First-principles data

tetragonal scheelite BiVO4 (space group I41/a)
functional: DFT-HSE06
formation energy from the elements: -1.95 eV per atom

Sc2Cu2Sn (space group P4/mbm)
functional: DFT (LDA)
remark: doubtful: it includes the strain energy of another functional's geometry
formation energy from the elements: -0.48 eV per atom